Simulation summary

crystal, system, theory, remark, result
"hydroxylated α-cristobalite SiO2(101) (single silanols, 4.9 OH/nm²)", "O atom (in C4H12NO3Si; bonded to H and O; donating an H bond to O) of the adsorbed product of the step O-SiH2(NEt2)* + O3 → O-SiH2(NEtCHMe-OOOH)* (earlier: SiH2(NEt2)2 binds at O-H and loses NEt2 as HNEt2), coverage 0.61 per nm²", PBEsol ΔSCF on r²SCAN+rVV10 geometries, "its lab check passed, but had no case like this; the product may have lower forms; less sure, as electrons probably drifted into a level that the hole pulls down", "core-level O 1s binding energy (from the vacuum level of the adsorbate-free surface, calibrated to one measured line) 539.32 eV; core-level O 1s binding-energy shift (relative to the substrate's own line) 1.38 eV"
non-crystalline HfO2 carrying 6.7 fluorine atoms per nm² of surface, "O atom (bonded to C, and to Hf of the surface; accepting an H bond from O) of intact adsorbed hexafluoroacetylacetone (enol), coverage 0.84 per nm²", r²SCAN ΔSCF on r²SCAN+rVV10 geometries, "its lab check passed, but had no case like this; one small patch, and a learned potential made the glass; the surface is metastable, as it has a lower form; a bond of the surface opens", "core-level O 1s binding energy (from the vacuum level of the adsorbate-free surface, calibrated to one measured line) 537.20 eV; core-level O 1s binding-energy shift (relative to the substrate's own line) 1.57 eV; initial-state part of the O 1s shift (relative to the substrate's own line) 0.69 eV; final-state (screening) part of the O 1s shift (relative to the substrate's own line) 0.88 eV"
clean anatase TiO2(101), "O atom (bonded to C, and to Ti of the surface) of intact adsorbed acetone, coverage 0.86 per nm²", HSE06 ΔSCF on r²SCAN+rVV10 geometries, -, "core-level O 1s binding energy (from the vacuum level of the adsorbate-free surface, calibrated to one measured line) 538.34 eV; core-level O 1s binding-energy shift (relative to the substrate's own line) 2.70 eV"
amorphous Al2O3 surface at a coverage of 7.2 OH per nm², "surface O atom (bonded to H and 2 Al, and to Hf of the adsorbate; donating an H bond to O; 1.3 Å below the adsorbate-free surface's top heavy atom) beside intact adsorbed Hf(OtBu)4, coverage 0.45 per nm²", HSE06 ΔSCF on r²SCAN+rVV10 geometries, "its lab check passed, but had no case like this; one small patch, and a learned potential made the glass; the surface is metastable, as it has a lower form; partly dissociated, with a bond stretched by over 18%; a bond of the surface opens", "core-level O 1s binding energy (from the vacuum level of the adsorbate-free surface, calibrated to one measured line) 537.22 eV; core-level O 1s binding-energy shift (relative to the substrate's own line) 1.23 eV"
hydroxyl-covered monoclinic ZrO2(-111) with a bridging OH density of 4.5 × 10¹⁴ cm⁻², "surface O atom (bonded to H and Zr, and to Cl of the adsorbate; 0.9 Å above the adsorbate-free surface's top heavy atom) beside intact adsorbed Cl2, coverage 0.75 per nm²", HSE06 ΔSCF on r²SCAN+rVV10 geometries, "its lab check passed, but had no case like this; at best metastable, as a reacted form is lower; a bond of the surface opens; less sure, as electrons probably drifted into a level that the hole pulls down", "core-level O 1s binding energy (from the vacuum level of the adsorbate-free surface, calibrated to one measured line) 536.52 eV; core-level O 1s binding-energy shift (relative to the substrate's own line) 1.89 eV"
"Ge(100)-2×1 surface saturated with H–Ge–Ge–OH dimers, all oriented the same way within a row", "surface O atom (bonded to Ge, and to Ti of the adsorbate; level with the adsorbate-free surface's top heavy atom) beside the adsorbed product of the step O-H* + TiCl4 → O-TiCl3* + HCl, coverage 0.78 per nm²", r²SCAN ΔSCF on r²SCAN+rVV10 geometries, "its lab check passed, but had no case like this; the product may have lower forms", "core-level O 1s binding energy (from the vacuum level of the adsorbate-free surface, calibrated to one measured line) 535.83 eV"
hydroxylated cubic bixbyite In2O3(111) (3.4 bridging OH/nm²), "surface O atom (bonded to 3 In, and to Ga of the adsorbate; 0.4 Å below the adsorbate-free surface's top heavy atom) beside the adsorbed product of the step O-GaMe2* + H2O → O-GaMe(OH)* + CH4 (earlier: GaMe3 binds at O-H and loses Me as CH4), coverage 0.56 per nm²", HSE06 ΔSCF on r²SCAN+rVV10 geometries, "its lab check passed, but had no case like this; the product may have lower forms", "core-level O 1s binding energy (from the vacuum level of the adsorbate-free surface, calibrated to one measured line) 534.34 eV; core-level O 1s binding-energy shift (relative to the substrate's own line) 0.51 eV"
"NH2- and NH-covered beta-phase Si3N4(0001) (6.0 and 6.0 per nm², respectively)", "O atom (in a molecule with no bond to the surface; bonded to C and Hf; O-C 1.43 Å, O-Hf 1.94 Å; one of 3 alike) of intact adsorbed Hf(OtBu)4, coverage 0.67 per nm²", r²SCAN ΔSCF on r²SCAN+rVV10 geometries, "its lab check passed, but had no case like this", "core-level O 1s binding energy (from the vacuum level of the adsorbate-free surface, calibrated to one measured line) 535.64 eV"
adsorbate-free Al(111), "O atom (bonded to 3 Al of the surface) of reacted NO (split into N (on Al) and O (on Al)), coverage 0.91 per nm²", PBEsol ΔSCF on r²SCAN+rVV10 geometries, "its lab check passed, but had no case like this; other products may be lower", "core-level O 1s binding energy (from the Fermi level, calibrated to one measured line) 531.09 eV"
"hydroxylated β-Ga2O3(010), with 5.8 terminal OH and 5.8 bridging OH per nm²", "O atom (in C4H10GaO3; bonded to H and O; donating an H bond to O) of the adsorbed product of the step O-GaEt2* + O3 → O-GaEt(CH2CH2-OOOH)* (earlier: GaEt3 binds at O-H and loses Et as C2H6), coverage 0.73 per nm²", PBEsol ΔSCF on r²SCAN+rVV10 geometries, "its lab check passed, but had no case like this; the product may have lower forms; less sure, as electrons probably drifted into a level that the hole pulls down", "core-level O 1s binding energy (from the vacuum level of the adsorbate-free surface, calibrated to one measured line) 538.30 eV; core-level O 1s binding-energy shift (relative to the substrate's own line) 2.53 eV"
clean h-La2O3(0001) surface, "O atom (in CHO2; bonded to C, and to La of the surface; accepting an H bond from O) of reacted HCOOH (split into CHO2 (on La) and H (on O)), coverage 0.83 per nm²", PBEsol ΔSCF on r²SCAN+rVV10 geometries, "its lab check passed, but had no case like this; other products may be lower; a little less sure, as it converged slowly", "core-level O 1s binding energy (from the vacuum level of the adsorbate-free surface, calibrated to one measured line) 536.45 eV"
hydroxylated rutile SnO2(110) with 4.7 terminal and 4.7 bridging OH per nm², "surface O atom (bonded to Sn, and to Sn of the adsorbate; 0.1 Å above the adsorbate-free surface's top heavy atom) beside the adsorbed product of the step O-H* + O-Sn(NMe2)3* → (O)2Sn(NMe2)2* + HNMe2 (earlier: Sn(NMe2)4 binds at O-H and loses NMe2 as HNMe2), coverage 0.78 per nm²", PBEsol ΔSCF on r²SCAN+rVV10 geometries, "its lab check passed, but had no case like this; the product may have lower forms", "core-level O 1s binding energy (from the vacuum level of the adsorbate-free surface, calibrated to one measured line) 535.56 eV; core-level O 1s binding-energy shift (relative to the substrate's own line) -0.38 eV"
"Si(100)-(2×1), with one OH and one H on each dimer, and every OH on the same side of the row", "O atom (bonded to 2 Si of the surface) of reacted SOCl2 (split into Cl2S (with no bond to the surface) and O (on Si)), coverage 0.85 per nm²", HSE06 ΔSCF on r²SCAN+rVV10 geometries, "its lab check passed, but had no case like this; the surface is metastable, as it has a lower form; other products may be lower", "core-level O 1s binding energy (from the vacuum level of the adsorbate-free surface, calibrated to one measured line) 535.65 eV"
adsorbate-free Pt(111), "O atom (in OH; bonded to H, and to 2 Pt of the surface; donating an H bond to O) of reacted H2O2 (split into 2 × OH (on Pt)), coverage 0.94 per nm²", PBEsol ΔSCF on r²SCAN+rVV10 geometries, other products may be lower, "core-level O 1s binding energy (from the Fermi level, calibrated to one measured line) 530.07 eV"
Ru(0001) surface with a 1/4 ML p(2×2) oxygen adlayer in hcp hollow sites, "O atom (bonded to C and Si) of intact adsorbed (3-aminopropyl)triethoxysilane, coverage 0.57 per nm²", RPBE ΔSCF on r²SCAN+rVV10 geometries, "its lab check passed, but had no case like this; the hole is probably overscreened in this small cell", "core-level O 1s binding energy (from the Fermi level, calibrated to one measured line) 532.72 eV"
amorphous InGaZnO4 surface at a coverage of 6.9 OH per nm², "surface O atom (bonded to W of the adsorbate; accepting an H bond from O; 1.2 Å below the adsorbate-free surface's top heavy atom) beside the adsorbed product of the step O-H* + O-W(NtBu)2(NMe2)* → (O)2W(NtBu)2* + HNMe2 (earlier: W(NtBu)2(NMe2)2 binds at O-H and loses NMe2 as HNMe2), coverage 0.86 per nm²", HSE06 ΔSCF on r²SCAN+rVV10 geometries, "its lab check passed, but had no case like this; one small patch, and a learned potential made the glass; the surface is metastable, as it has a lower form; the product may have lower forms", "core-level O 1s binding energy (from the vacuum level of the adsorbate-free surface, calibrated to one measured line) 534.76 eV; core-level O 1s binding-energy shift (relative to the substrate's own line) 0.23 eV"